{"compound": "reaction Cu(P(CH3)3)(acac)(g) + 9/2 [AlH(CH3)2]2(g) → CuAl2(s) + AlH2(acac)(g) + 6 Al(CH3)3(g) + P(CH3)3(g) + 7/2 H2(g)", "system": "acac: acetylacetonate", "method": "CCSD(T) with measured sublimation enthalpies and rev-vdW-DF2's formation energy of the solid", "ΔrH(298 K) [eV]": 1.12}